r2SCAN+rVV10 and HSE06 predicts that NbP2S6 [P1] (remark: signs depend on the cell's orientation) has a piezoelectric stress coefficient (e21) of -0.03 C/m², a piezoelectric stress coefficient (e22) of 0.12 C/m², a piezoelectric stress coefficient (e23) of 0.04 C/m², a piezoelectric stress coefficient (e24) of 0.04 C/m², a piezoelectric stress coefficient (e25) of -0.06 C/m² and a piezoelectric stress coefficient (e26) of 0.03 C/m².
DFT-r2SCAN predicts that La2SeSF2 [P4mm] (remark: signs depend on the cell's orientation) has a piezoelectric stress coefficient (e15) of 0.27 C/m², a piezoelectric stress coefficient (e31) of 0.13 C/m² and a piezoelectric stress coefficient (e33) of -0.50 C/m².
DFT-r2SCAN gives SrMg3SnN4 [Cm] (remark: signs depend on the cell's orientation) a piezoelectric stress coefficient (e31) of -0.28 C/m², a piezoelectric stress coefficient (e32) of -0.09 C/m², a piezoelectric stress coefficient (e33) of 0.00 C/m² and a piezoelectric stress coefficient (e35) of 0.15 C/m².
r2SCAN+U and HSE06 gives BaLaMnNbO6 [P1] (remark: signs depend on the cell's orientation) a piezoelectric stress coefficient (e11) of 0.10 C/m², a piezoelectric stress coefficient (e12) of -0.25 C/m², a piezoelectric stress coefficient (e13) of 0.21 C/m², a piezoelectric stress coefficient (e14) of 0.00 C/m², a piezoelectric stress coefficient (e15) of -0.25 C/m² and a piezoelectric stress coefficient (e16) of -0.20 C/m².
DFT-r2SCAN predicts that HZO [P-4m2] (remark: signs depend on the cell's orientation) has a piezoelectric stress coefficient (e15) of -2.05 C/m² and a piezoelectric stress coefficient (e31) of -0.24 C/m².
r2SCAN+rVV10 and r2SCAN predicts that BaAu2GeSeS3 [P1] (remark: signs depend on the cell's orientation) has a piezoelectric stress coefficient (e21) of -0.06 C/m², a piezoelectric stress coefficient (e22) of 0.08 C/m², a piezoelectric stress coefficient (e23) of 0.02 C/m², a piezoelectric stress coefficient (e24) of 0.02 C/m², a piezoelectric stress coefficient (e25) of -0.09 C/m² and a piezoelectric stress coefficient (e26) of 0.10 C/m².
DFT-r2SCAN gives BaCu2SnS4 [C2] (remark: signs depend on the cell's orientation) a piezoelectric stress coefficient (e34) of 0.05 C/m² and a piezoelectric stress coefficient (e36) of 0.12 C/m².
DFT-r2SCAN predicts that BaPdWO6 [P312] (remark: signs depend on the cell's orientation) has a piezoelectric stress coefficient (e14) of -0.18 C/m² and a piezoelectric stress coefficient (e22) of -0.28 C/m².